DFT results

Q: What does r2SCAN ΔSCF on r2SCAN+rVV10 geometries give for a surface O atom (bonded to H and 2 Hf; 0.3 Å below the adsorbate-free surface's top heavy atom) beside intact adsorbed CO on hydroxylated monoclinic HfO2(-111) surface (2.3 terminal OH/nm², 2.3 bridging OH/nm²) (areal coverage of 0.76 per square nanometer) (remark: its lab check passed, but had no case like this)?
A: The O 1s XPS peak position on a binding-energy scale zeroed at the adsorbate-free surface's vacuum level and calibrated with one measured line is 536.35 eV, the O 1s binding energy shift relative to the substrate peak is 1.15 eV, the O 1s BE shift from the substrate line (initial-state part only) is 0.17 eV and the O 1s final-state shift vs. the substrate line is 0.98 eV.

Task: estimate the HSE06 result for oxygen interstitial (O_i) in amorphous Ga2O3 (where at net charge 0 the defect is a peroxide dumbbell, its two O ends bound to Ga at 1.88/2.08 Å and 1.88/2.01 Å respectively) (remark: a learned potential made the glass; not checked against measurements, and a related check on crystals missed; one site in one model).
Answer: (0/-2) defect level above the top of the valence band 1.76 eV

Q: What does PBE0-D3(BJ) give for the gas-phase reaction ZnCl2(NHMe2) → ZnCl2 + HNMe2?
A: The Zn-N bond length to the leaving ligand in the reactant is 2.097 Å, the Wiberg-Mayer bond order to the leaving group (total) is 0.19, the relaxed bond force constant k_relaxed for the bond that dissociates is 92 N/m, the Bader charge of the leaving ligand in the reactant is 0.14 e and the bond snapping energy (electronic, unrelaxed fragments) is 139 kJ/mol.

Task: estimate the r²SCAN result for the Si recoil in cubic ordered Si0.5Ge0.5 [No. 216] (primary knock-on atom with 4 bonds to Ge, given 20.6 eV of kinetic energy along [-1 -0.72 0.65], 11° from head-on with a bonded neighbor, aimed 0.5 Å wide of the Ge atom 2.4 Å ahead, one 144-atom simulation at 0 K) (remark: not checked against measurements).
Answer: stored defect energy after relaxation 6.91 eV

Q: What does r2SCAN+rVV10 give for a single Ga atom adsorbed on clean GaN(10-10)?
A: The minimum adatom–N distance in the ground-state adsorption geometry is 2.04 Å, the h_ad at the global-minimum site (zero at the clean surface's outermost atom) is 1.77 Å, the Bader charge at the preferred adsorption site is 0.44 e and the absolute Hirshfeld spin moment of the adatom at its most stable site is 0.44 μB.

Task: estimate the HISS result for a peroxide defect (q = +2) formed by hole self-trapping in amorphous In-Ga oxide with In:Ga = 3:1 (within a few Å of a VBM O site, initial bond lengths: O–Ga 1.90 Å, O–In 2.13 and 2.18 Å) (remark: a learned potential made the glass; not checked against measurements, and a related check on crystals missed; a single hole may be bound too weakly; one site in one model; includes a lasting rearrangement of the glass).
Answer: (+2/+1) defect level below the bottom of the conduction band 1.16 eV and (+2/+1) defect level above the top of the valence band 2.07 eV

Task: estimate the rev-vdW-DF2 result for RuH2(PF3)* dissociation to RuH2* + PF3* on RuAl(100)-Al.
Answer: transition-state Ru–P bond length for the bond being broken 3.68 Å, magnitude of the TS imaginary frequency with the slab atoms held fixed 38 cm^-1, q_ads(TS), net Bader charge -2.40 e and zero-point energy contribution to the forward activation barrier -0.05 eV

Q: What does r²SCAN give for a Zn atom (neighbours O at 1.97, 2.01, 2.03 and 2.10 Å; H at 1.83 Å; nearest metal Zn at 2.85 Å; 1.83 Å from the defect) at interstitial H (charge -1; as H on metal; nearest metals Zn at 1.8 Å, In at 1.9 Å, Zn at 2.4 Å, In at 3.3 Å and Zn at 3.4 Å) in a-In–Ga–Zn–O with cation ratio In:Ga:Zn = 2:1:2 (remark: such values missed their lab check; a learned potential made the glass; usually not the lowest form at this charge)?
A: The ⁶⁷Zn NQCC (C_Q) is 14.8 MHz and the electric-field-gradient (EFG) asymmetry η is 0.65.

Q: What does ωB97M-V/C-PCM//B3LYP-D4 give for the cleavage of the Sn–O bond in the tin-oxo resist model cluster Sn(CH3)(OH)2-OSn(OH)2CH3 by aqueous HF (plus 3 explicit H2O, etchant conc. 1 M, route beginning with attachment of the incoming group to the metal) (remark: this method missed its lab check; includes the metal's uptake of water; the metal may hold too few waters; forms with a further bridge, which can be much lower, were left out)?
A: The Gibbs free energy of the reactant complex relative to the separated reactants at 25 °C is -4.8 kJ/mol, the G(TS1) − G(separated reactants) for Sn–F formation at 25 °C is -8.6 kJ/mol, the Gibbs free energy at 25 °C of intermediate Int1 (after the metal binds a new ligand other than water, before bond cleavage) referenced to the infinitely separated reactants is -51.8 kJ/mol, the TS2 free energy vs. free reactants (2 H transfers, 25 °C) is 9.3 kJ/mol, the ΔG of the second intermediate vs. separated reactants (bond intact, new ligand other than H2O on the metal, 25 °C) is -57.5 kJ/mol and the Gibbs free energy of TS3 (3 H transfers) relative to the separated reactants at 25 °C is 0.1 kJ/mol.

Task: estimate the r2SCAN+rVV10 result for the reaction Co(en)* + 2 Cl* → Co vacancy + CoCl2(en)(g) (en = ethylenediamine) at a top Co atom (originally bonded to 5 Cl) on CoCl2(10-14) surface (surface unit cell of 1.49 nm²) (remark: not checked against measurements).
Answer: desorption energy of the volatile etch product 2.61 eV

Q: What does B2GP-PLYP-D3(BJ)//ωB97X-D3(BJ) give for the gas-phase dissociative electron attachment e⁻ + LaCp → La + Cp⁻ (remark: not checked against measurements; a ground state's spin is unsure; spin-contaminated; an atom's spin-orbit lowering may be too small)?
A: The 0 K thermochemical limit for the reaction is 2.45 eV.

Q: What does scalar-relativistic r2SCAN give for an isolated pair of neutral Cr and Kr atoms (lowest electronic state found)?
A: The highest occupied orbital eigenvalue ε_H at 0.25 Å is -3.55 eV, the highest occupied orbital eigenvalue ε_H at 0.3 Å is -4.29 eV, the highest occupied orbital eigenvalue ε_H at 0.35 Å is -3.20 eV, the highest occupied orbital eigenvalue ε_H at 0.4 Å is -3.13 eV, the highest occupied orbital eigenvalue ε_H at 0.45 Å is -3.27 eV and the highest occupied orbital eigenvalue ε_H at 0.5 Å is -3.20 eV.